With HISS, we obtain for PH₄Br (#129) a theoretical bandgap of 5.9 eV.
With PBEsol, we obtain for Sc3Au2Al4 (C2/m) a theoretical bandgap of 0.0 eV.
Calculations on Mg₈Rh₂Au (#12) with HSE06 yield a theoretical bandgap of 0.0 eV.
Calculations on PdPS (Pbcn) with HISS yield a theoretical bandgap of 2.5 eV. In experiments on it, the band gap is 1.4 eV (single crystal, 300 to 450 K, thermal gap, twice the activation energy, resistivity vs temperature).
With PBEsol, we obtain for CaAl₄(100) surface (#139) (6.4 Å film) a theoretical bandgap of 0.0 eV.
Calculations on Cs₂CeCl₆(111) surface (#225) (12.2 Å film) with HISS yield a theoretical bandgap of 4.0 eV.
Calculations on a sheet of GeSiS3 (P21/c) (2 layers) with HISS yield a theoretical bandgap of 3.4 eV.
Calculations on RuNi₂Ga₃ (#123) with r2SCAN+rVV10 yield a theoretical bandgap of 0.0 eV.
Calculations on CaLaSe₂(001) surface (#141) (8.9 Å film) with HSE06 yield a theoretical bandgap of 0.0 eV.
With LDA, we obtain for SrPdPb₃ (#42) a theoretical bandgap of 0.0 eV.
With r²SCAN, we obtain for a (100) film of Ti2RuSi2 (about 9 Å thick (on the ordered crystal's own axes)) a theoretical bandgap of 0.0 eV.
With HISS, we obtain for Cd₃ZnS₃Te(112̄0) surface (#156) (4.1 Å film) a theoretical bandgap of 3.8 eV.
Calculations on Ag₅F₆(010) surface (#12) (4.9 Å film) with HSE06 yield a theoretical bandgap of 0.0 eV.
Calculations on the (10-11) surface of Ti3In2 (R-3m) (3.9 Å film) with PBEsol+DMFT yield a theoretical bandgap of 0.0 eV.
With HSE06, we obtain for Pt₄AuCu(101) surface (#123) (10.7 Å film) a theoretical bandgap of 0.0 eV.
With HSE06, we obtain for ZrAu₂(100) surface (#139) (8.9 Å film) a theoretical bandgap of 0.0 eV.
With HSE06+D3(BJ), we obtain for a sheet of In₂Ga₄Te₃Se₃ (#8) (2 layers) a theoretical bandgap of 1.9 eV.
Calculations on the (110) surface of Sc2Au3Ag (P4mm) (7.4 Å film) with r2SCAN+SOC yield a theoretical bandgap of 0.0 eV.
With PBEsol, we obtain for Nb₃Ag₂(110) surface (#139) (4.7 Å film) a theoretical bandgap of 0.0 eV.
With r²SCAN, we obtain for the (001) surface of Al5Se8 (F-43m) (5.2 Å film) a theoretical bandgap of 0.0 eV.
Calculations on Ag₂HgSiSe₃Te(010) surface (#8) (12.5 Å film) with HSE06 yield a theoretical bandgap of 1.6 eV.
With HSE06, we obtain for a (11-20) film of NiAuIn₂ (about 8 Å thick, with Sn for the outermost In) a theoretical bandgap of 0.0 eV.
With HSE06, we obtain for a (010) film of TiIr (about 8 Å thick ({110} on the underlying tetragonal axes)) a theoretical bandgap of 0.0 eV.
With mBJ, we obtain for Li₂TiO₃ (#15) a theoretical bandgap of 3.6 eV.
With mTASK, we obtain for Mg₃WN₄ (#12) a theoretical bandgap of 2.9 eV.
Calculations on the (11-20) surface of Ce2N2Se (P-3m1) (3.9 Å film) with HSE12 yield a theoretical bandgap of 2.9 eV.
With r²SCAN, we obtain for CuCo₂As₂O₈(001) surface (#2) (18.7 Å film) a theoretical bandgap of 0.2 eV.
Calculations on ScSnO₂(112̄0) surface (#166) (8.0 Å film) with HSE06 yield a theoretical bandgap of 0.0 eV.
Calculations on a sheet of MoSeTe (#186) (2 layers) with LDA yield a theoretical bandgap of 0.7 eV.
Calculations on CoWP₂(112̄0) surface (#194) (6.5 Å film) with PBEsol yield a theoretical bandgap of 0.0 eV.
With HSE06, we obtain for Al₅As₄Bi (#82) a theoretical bandgap of 1.9 eV.
With HISS, we obtain for Cd₂Hg₂ZnSe₅(100) surface (#119) (8.5 Å film) a theoretical bandgap of 2.0 eV.